First-principles data

At the r²SCAN+D3(BJ) level, Ga6Se5S (space group P3m1) (at 3 GPa) shows a frequency of the lowest Γ-point optical mode (negative values denote imaginary frequencies) of 24.54 cm⁻¹.
According to r2SCAN meta-GGA, In6P3NSb2 (space group P3m1) has a frequency of the lowest Γ-point optical mode (negative values denote imaginary frequencies) of 25.32 cm⁻¹.
According to r2SCAN meta-GGA, Al3Ru2 (space group I4/mmm) (-4.5% biaxial strain in the (110) plane, other dimensions held) has a frequency of the lowest Γ-point optical mode (negative values denote imaginary frequencies) of 154.2 cm⁻¹.
At the MACE-MPA-0 (machine-learned potential) level, HgCdTe2 (space group Pmm2) shows a heat of formation of -0.3 eV atom⁻¹.
According to r2SCAN meta-GGA, Co5NbTi4 (space group P4/mmm) (at 1.5 GPa) has a magnetic moment of 0.5 μB per atom.
According to DFT (PBEsol), SnAlTa (space group Imma) has a volume per atom of 22 Å³ per atom.
At the DFT (PBEsol) level, TiHf3N3 (space group R3m) (remark: without LO-TO splitting) shows an ω_max(Γ) of 583 cm⁻¹.
According to HSE06 hybrid DFT, Cu4AgTa (space group F-43m) has a heat of formation of 0.2 eV atom⁻¹.
At the DFT (PBEsol) level, half-Heusler PtTiGe (+0.8% biaxial strain in the (001) plane) shows a volume per atom of 17 Å³ per atom.
According to r2SCAN meta-GGA, SnMnCd (space group P4/nmm) (remark: not the ground state) has a DOS near E_F (about ±0.4 eV) of 0.517 states/eV per atom and a maximum site-projected spin moment of 4.041 μ_B.
At the r2SCAN meta-GGA level, AgO (space group P4_2/mmc) shows a DOS near E_F (about ±0.2 eV) of 0.436 states/eV per atom, an avg. Fermi velocity v_F of 3.571 10⁵ m/s, a ħω_p (directional average) of 3.316 eV, an ab-plane unscreened plasma frequency of 2.900 eV, a c-axis Drude plasma frequency of 4.021 eV and an orientation-averaged ρλ product of 17.87 10⁻¹⁶ Ω m².
At the r2SCAN meta-GGA level, Ca3GeO5 (space group P-43m) (remark: without LO-TO splitting) shows an ω_max(Γ) of 789 cm⁻¹.
According to sX-LDA, Pt2TiZrSi2 (space group P-4m2) (remark: doubtful) has an electron effective mass of 0.86 m0.
According to MACE-MPA-0 (machine-learned potential), TiNb3CN2 (space group Immm) has a G_Hill of 122.0 GPa, a Hill-averaged Young's modulus of 319.0 GPa, a Voigt-Reuss-Hill Poisson ratio ν_VRH of 0.307, a polycrystalline longitudinal sound velocity of 7.745 km/s, a shear sound speed (polycrystalline) of 4.083 km/s and a Debye temperature derived from elastic moduli of 595.6 K.
At the PET-OMat-S (machine-learned potential) level, Ir4CaSrGe4 (space group Cmmm) (+1.5% biaxial strain in the (001) plane, other dimensions held) shows a frequency of the lowest Γ-point optical mode (negative values denote imaginary frequencies) of 67.09 cm⁻¹.
According to r²SCAN+D3(BJ), AuS2Br (space group C222_1) has a frequency of the lowest Γ-point optical mode (negative values denote imaginary frequencies) of 36.14 cm⁻¹.
At the DFT (PBEsol) level, Al3Pt2Nb (space group P4/mmm) shows a heat of formation of -0.7 eV atom⁻¹.
At the r²SCAN+rVV10 level, PbSnSeTe (space group Pmc2_1) shows a frequency of the lowest Γ-point optical mode (negative values denote imaginary frequencies) of 17.69 cm⁻¹.
At the DFT (PBEsol) level, ZnMg3O4 (space group P3m1) (remark: without LO-TO splitting) shows an ω_max(Γ) of 640 cm⁻¹.
According to DFT (PBEsol), AgPt2Pd2Sr (space group Imm2) has a compression modulus of 140 GPa.
At the DFT-LDA level, Pt2FeMg (space group P4/mmm) shows a magnetic moment of 0.8 μB per atom.
At the DFT (PBEsol) level, MgCdHg2Se4 (space group Cm) shows a calculated E_g of 0.0 eV.
According to r2SCAN meta-GGA, TlRhTiMg (space group F-43m) has a heat of formation of -0.2 eV atom⁻¹.
At the SCAN level, Mg4Au4Al3Ga (space group P-43m) (remark: doubtful: it includes the strain energy of another functional's geometry) shows a heat of formation of -0.7 eV atom⁻¹.